crystal & symmetry & functional & 400–700 nm absorption cross section per volume of a sphere in water in the small-particle limit [μm²/μm³] & 700–1350 nm absorption cross section per volume of a sphere in water in the small-particle limit [μm²/μm³] \\
\hline
ZrCuAl$_{2}$ & P4/mmm & r²SCAN & 14 & 7.4 \\
Ti2Co2Pt & P4/mbm & r²SCAN & 9.1 & 3.9 \\
TiRuRhSb & I-4m2 & r²SCAN & 7.0 & 3.0 \\
Y8Sb4AsSe3 & R-3m & r2SCAN+rVV10 & 12 & 14 \\
ZrRu$_{4}$Al$_{3}$ & P4/mmm & r²SCAN & 13 & 9.1 \\
MgCoAl$_{3}$ & Pnma & r²SCAN & 13 & 4.4 \\
La2Pt4SnSb3 & P-4m2 & r²SCAN & 17 & 7.3 \\
Ca$_{3}$LaTe$_{4}$ & Cmmm & r2SCAN+rVV10 & 1.9 & 11 \\
BaPd$_{3}$In & Imma & r²SCAN & 19 & 6.8 \\
Zn$_{2}$In$_{3}$Ga$_{9}$ & Immm & r²SCAN & 3.7 & 1.2 \\
SrAg$_{3}$Ge$_{2}$ & C2/m & r²SCAN & 23 & 8.2 \\
La2MgCu4Zn3 & P-4m2 & r²SCAN & 28 & 3.4 \\
La2MgPd3Zn4 & P-4m2 & r²SCAN & 25 & 4.0 \\
Li$_{6}$CdIn & Amm2 & r²SCAN & 24 & 4.2 \\
LaMnO$_{3}$ (lanthanum manganite) & Pm$\bar{3}$m & r2SCAN+U & 13 & 22 \\
CoGa$_{2}$Se$_{4}$ & P$\bar{3}$m1 & r2SCAN+rVV10 & 7.2 & 2.8 \\
Fe$_{2}$RuGe & F$\bar{4}$3m & r²SCAN & 13 & 4.4 \\
Pt$_{2}$RhTe$_{6}$ & C2/m & r2SCAN+rVV10 & 14 & 5.0 \\
SrAu$_{4}$Al$_{2}$ & I4/mmm & r²SCAN & 17 & 4.4 \\
Li2PdAl & F-43m & r²SCAN & 43 & 1.4 \\
LuPtGa & Pnma & r²SCAN & 21 & 6.3 \\
VNi$_{2}$Ru & I$\bar{4}$m2 & r²SCAN & 6.8 & 3.0 \\
V5CrGa2 & I4/mmm & r²SCAN & 9.0 & 3.1 \\
Zr$_{2}$In$_{5}$ & P4/mbm & r²SCAN & 13 & 4.5 \\
Ru2CeSi2 & I4/mmm & r²SCAN & 16 & 5.9 \\
Ca$_{4}$In$_{3}$Ga & P4/mmm & r²SCAN & 24 & 5.8 \\
Sc2CoSi3 & Cm & r²SCAN & 14 & 4.6 \\
Nb$_{3}$ZnC & Cmcm & r²SCAN & 13 & 4.6 \\
Pd6GeAs2 & P-62m & r²SCAN & 16 & 5.0 \\
Mg$_{5}$GaSn & P4/mmm & r²SCAN & 6.7 & 3.3 \\
TiTaTe$_{4}$ & C2/m & r2SCAN+rVV10 & 16 & 7.7 \\
Zr$_{5}$Co$_{2}$Ir & I4/mcm & r²SCAN & 13 & 4.1 \\